Within DFT-r2SCAN, a Si dangling bond (backed by two Si and one O) with P in place of the Si near the interface of HfO2/SiO2 on Si(001) (0.5 Å into the silicon from its lower (001) interface with SiO2 (interface 4)) (remark: one site in one model; shallow levels aren't counted) is found to have a stable charge across the gap of Si of 0.00 e.
Within DFT-r2SCAN, an N dangling bond (backed by two Si) with added F near the interface of nitrided SiO2 on Si(001) (2.0 Å into the amorphous SiO2 from interface 2) (remark: one site in one model; shallow levels aren't counted; a lower structure may be missing) is found to have a stable charge across the gap of Si of 0.00 e.
a Si dangling bond (backed by three Si) with added F near the interface of Si2N2O on Si(001) (1.0 Å into the Si from interface 2) was studied in HISS (remark: one site in one model; shallow levels aren't counted; a lower structure may be missing), where its stable charge across the gap of Si equals 0.00 e.
Si_db + H (site back-bonded to three Si) near the interface of a HfO2 film on a Si(001) substrate (0.6 Å deep in Si, interface 1, top HfO2/Si(001) interface) was studied in DFT-r2SCAN (remark: one site in one model; shallow levels aren't counted; a lower structure may be missing), where its stable charge across the gap of Si equals 0.00 e.
Within DFT-HSE06, N_Si at a Si dangling-bond site backed by three Si atoms near the Si(001)/Al2O3 interface (0.9 Å deep in Si, interface 1, top Al2O3/Si(001) interface) (remark: one site in one model; shallow levels aren't counted) is found to have a stable charge across the gap of Si of 0.00 e.
Within DFT-r2SCAN, an O vacancy near the interfaces of ZrO2 over SiO2 on Si(001) (Si(001)/a-SiO2 interface 1, upper Si face, 2.2 Å inside the SiO2, site with 2 nearest-neighbor Si) (remark: one site in one model; shallow levels aren't counted) is found to have a stable charge across the gap of Si of 0.00 e.
a Si dangling bond (backed by two N and one O) with P in place of the Si near the interface of Si4O5N2 on Si(001) (4.1 Å into the a-Si4O5N2 from interface 1) was studied in DFT-HSE06 (remark: one site in one model; shallow levels aren't counted; includes a wider rearrangement of the stack), where its stable charge across the gap of Si equals 0.00 e.
a dangling bond on an N atom bonded to two Si, near the Si3N4–Si(111) interface (3.1 Å into the a-Si3N4 from interface 2) was studied in TASK (remark: one site in one model; shallow levels aren't counted), where its stable charge across the gap of Si equals -1 e.